At the DFT (r2SCAN) level, Li7Mg in Fm-3m shows an average Bader volume of Li of 4.8 Å3 and an average Bader volume of Mg of 132.7 Å3. According to r2SCAN+rVV10, Y6PtTe5 in C2/m has an average Bader volume of Y of 16.8 Å3, an average Bader volume of Pt of 39.9 Å3 and an average Bader volume of Te of 41.5 Å3. According to DFT (r2SCAN), Ca2Sc2Sn2O in I4/mmm has an average Bader volume of Ca of 15.2 Å3, an average Bader volume of Sc of 11.7 Å3, an average Bader volume of Sn of 46.7 Å3 and an average Bader volume of O of 14.2 Å3. According to DFT (r2SCAN), Cu3MnTe2S2 in Cmm2 has an average Bader volume of Cu of 14.6 Å3, an average Bader volume of Mn of 11.4 Å3, an average Bader volume of Te of 35.6 Å3 and an average Bader volume of S of 25.9 Å3. According to DFT (r2SCAN), WFe2Ir in P4/mmm has an average Bader volume of W of 14.0 Å3, an average Bader volume of Fe of 10.4 Å3 and an average Bader volume of Ir of 17.9 Å3. At the r2SCAN+rVV10 level, KCuTe in P63/mmc shows an average Bader volume of K of 21.3 Å3, an average Bader volume of Cu of 20.7 Å3 and an average Bader volume of Te of 41.8 Å3. According to DFT (r2SCAN), CsAl3(Se2O5)3(SeO3)2 in P-62c has an average Bader volume of Cs of 38.2 Å3, an average Bader volume of Al of 3.2 Å3, an average Bader volume of Se of 14.6 Å3 and an average Bader volume of O of 15.2 Å3. According to DFT (r2SCAN), Cu2GaAlSe4 in I-42m has an average Bader volume of Cu of 15.1 Å3, an average Bader volume of Ga of 14.8 Å3, an average Bader volume of Al of 6.6 Å3 and an average Bader volume of Se of 30.5 Å3. According to DFT (r2SCAN), Sc2NiAu in Fm-3m has an average Bader volume of Sc of 10.9 Å3, an average Bader volume of Ni of 20.7 Å3 and an average Bader volume of Au of 27.9 Å3. At the DFT (r2SCAN) level, La2RhPdZn in P21/m shows an average Bader volume of La of 23.6 Å3, an average Bader volume of Rh of 23.4 Å3, an average Bader volume of Pd of 28.1 Å3 and an average Bader volume of Zn of 17.1 Å3. According to r2SCAN+U, FeCl2F in Pnna has an average Bader volume of Fe of 8.8 Å3, an average Bader volume of Cl of 26.9 Å3 and an average Bader volume of F of 15.4 Å3. At the DFT (r2SCAN) level, RuAs3 in P-1 shows an average Bader volume of Ru of 16.5 Å3 and an average Bader volume of As of 18.9 Å3. According to DFT (r2SCAN), Mg2OsH6 in Fm-3m has an average Bader volume of Mg of 5.6 Å3, an average Bader volume of Os of 20.3 Å3 and an average Bader volume of H of 7.0 Å3. At the DFT (r2SCAN) level, KGaP2O7 in P21/c shows an average Bader volume of K of 19.6 Å3, an average Bader volume of Ga of 6.7 Å3, an average Bader volume of P of 2.8 Å3 and an average Bader volume of O of 15.3 Å3. According to DFT (r2SCAN), Ba3ReO5Cl2 in Cmcm has an average Bader volume of Ba of 25.9 Å3, an average Bader volume of Re of 11.3 Å3, an average Bader volume of O of 15.5 Å3 and an average Bader volume of Cl of 33.2 Å3. At the r2SCAN+rVV10 level, CsRbAgP in P21/m shows an average Bader volume of Cs of 36.5 Å3, an average Bader volume of Rb of 28.3 Å3, an average Bader volume of Ag of 27.9 Å3 and an average Bader volume of P of 35.6 Å3. At the r2SCAN+U level, Pb2ZnCoO6 in R3 shows an average Bader volume of Pb of 14.4 Å3, an average Bader volume of Zn of 9.2 Å3, an average Bader volume of Co of 9.3 Å3 and an average Bader volume of O of 12.5 Å3. At the DFT (r2SCAN) level, EuNiAs2 in Cmcm shows an average Bader volume of Eu of 19.1 Å3, an average Bader volume of Ni of 13.2 Å3 and an average Bader volume of As of 22.2 Å3. At the DFT (r2SCAN) level, Gd2Co2Br in P-6m2 shows an average Bader volume of Gd of 20.1 Å3, an average Bader volume of Co of 18.8 Å3 and an average Bader volume of Br of 34.1 Å3. According to r2SCAN+rVV10, Bi2F7 in P21/m has an average Bader volume of Bi of 15.9 Å3 and an average Bader volume of F of 14.2 Å3. According to DFT (r2SCAN), YRh6Ga5 in Cmmm has an average Bader volume of Y of 12.3 Å3, an average Bader volume of Rh of 17.2 Å3 and an average Bader volume of Ga of 11.7 Å3. At the DFT (r2SCAN) level, Cu6Au2Zn3 in P-1 shows an average Bader volume of Cu of 12.2 Å3, an average Bader volume of Au of 19.5 Å3 and an average Bader volume of Zn of 12.3 Å3. According to DFT (r2SCAN), BaY(BO3)2 in R-3 has an average Bader volume of Ba of 25.3 Å3, an average Bader volume of Y of 12.5 Å3, an average Bader volume of B of 1.6 Å3 and an average Bader volume of O of 17.1 Å3. According to DFT (r2SCAN), B1 ZnSe has an average Bader volume of Zn of 12.2 Å3 and an average Bader volume of Se of 25.3 Å3. At the r2SCAN+rVV10 level, BaSI in C2/m shows an average Bader volume of Ba of 27.8 Å3, an average Bader volume of S of 29.8 Å3 and an average Bader volume of I of 49.7 Å3. According to r2SCAN+rVV10, C20H32Cl2CuN4O12 in P-1 has an average Bader volume of N of 9.4 Å3, an average Bader volume of H of 3.7 Å3, an average Bader volume of Cu of 9.3 Å3, an average Bader volume of C of 9.9 Å3, an average Bader volume of O of 17.5 Å3 and an average Bader volume of Cl of 32.3 Å3. At the r2SCAN+rVV10 level, C5H3N3 in P212121 shows an average Bader volume of C of 9.0 Å3, an average Bader volume of H of 6.2 Å3 and an average Bader volume of N of 17.4 Å3. According to DFT (r2SCAN), Pd3Pt4Ge in I4/mmm has an average Bader volume of Pd of 14.1 Å3, an average Bader volume of Pt of 16.5 Å3 and an average Bader volume of Ge of 11.8 Å3. According to DFT (r2SCAN), Li3PaO4 in I4/mmm has an average Bader volume of Li of 3.1 Å3, an average Bader volume of Pa of 15.5 Å3 and an average Bader volume of O of 15.1 Å3. At the DFT (r2SCAN) level, CePd5Ge3 in Pnma shows an average Bader volume of Ce of 20.3 Å3, an average Bader volume of Pd of 17.6 Å3 and an average Bader volume of Ge of 15.2 Å3. At the DFT (r2SCAN) level, Sc3Ni4Sn2 in P-3m1 shows an average Bader volume of Sc of 10.9 Å3, an average Bader volume of Ni of 16.3 Å3 and an average Bader volume of Sn of 21.9 Å3. According to DFT (r2SCAN), YMg5Ag2 in Immm has an average Bader volume of Y of 19.9 Å3, an average Bader volume of Mg of 12.0 Å3 and an average Bader volume of Ag of 46.8 Å3.